Calculated properties

Compound; Theory; Shortest interfacial O–Ir bond, adsorbate O to surface Ir [Å]; Shortest interfacial C–Ir bond, adsorbate C to surface Ir [Å]; Length of the O–C bond in the adsorbed state [Å]; Maximum C-C bond length within the adsorbate [Å]
cyclo-C(CHO)CHCHCHCH adsorbed on Ir(100); rev-vdW-DF2; 2.09; 2.12; 1.34; 1.50